α-cristobalite SiO2(101) with 4.9 single silanols per nm², band of the Si-O stretch of OH bonded to Si (one mode per cell) at the reacting site after the step O-H* + Hf(OEt)4 → O-Hf(OEt)3* + EtOH, 1.6 nm² cell / rev-vdW-DF2 (remark: the product may have lower forms) / mean internuclear distance r of the bonds taking part in the stretch: 1.625 Å